First-principles data

triclinic CsBr₃ [P-1, triclinic] | HSE06 hybrid DFT | calculated Eg^dir: 2.918 eV
hexagonal ZnCo₃ [P-6m2, hexagonal] | r2SCAN meta-GGA | net magnetization: 1.30 μ_B/atom
CaRh2 [Fd-3m] | HSEsol | electronic DOS in a window of about ±0.2 eV centered on the Fermi energy: 0.713 states/eV per atom
monoclinic TaZr₂N₃ [C2/m, monoclinic] | r2SCAN meta-GGA | average volume per atom: 11.5 Å3/atom
orthorhombic Al₆P₃As₂Sb [Pmm2, orthorhombic], on the lattice of Ga6P3As2Sb | optB88-vdW | calculated Eg^dir: 1.067 eV
tetragonal GeSi₂ [I4₁/amd, tetragonal], -2% uniaxial strain along [100] | GGA-PBEsol | wavenumber of the lowest-lying optical phonon at the Brillouin zone centre (negative if imaginary): 89.87 cm⁻¹ | isotropic average of the lattice thermal conductivity tensor at 300 K: 55.32 W m-1 K-1 | basal-plane (⊥ c) lattice thermal conductivity at T = 300 K: 60.92 W m-1 K-1 | Tr(κL)/3 at 300 K with zero isotopic mass variance: 63.23 W m-1 K-1
rhombohedral CrBiF₆ [R-3, rhombohedral] | HSE06 hybrid DFT (remark: doubtful: it relaxed to a cell whose proportions differ from the given one's by over 8%) | average volume per atom: 16.8 Å3/atom
VCu2Al [Fm-3m] | PET-OMat-S (machine-learned potential) (remark: without LO-TO splitting) | highest-frequency Γ mode without LO–TO splitting: 281 cm⁻¹
tetragonal AgAu₅ [P4/mmm, tetragonal] | MACE-MPA-0 (machine-learned potential) | average volume per atom: 18.0 Å3/atom
tetragonal CuIrMg₄ [I422, tetragonal], at 10 GPa | vdW-DF3-opt2 | electronic DOS in a window of about ±0.2 eV centered on the Fermi energy: 0.214 states/eV per atom
Ba2TiMnO6 [Fm-3m] | r²SCAN+rVV10 (remark: not the ground state) | E_f: -3.06 eV per atom
orthorhombic ZnPb₃STe₃ [Amm2, orthorhombic] | r2SCAN meta-GGA (remark: without LO-TO splitting) | highest-frequency Γ mode without LO–TO splitting: 211 cm⁻¹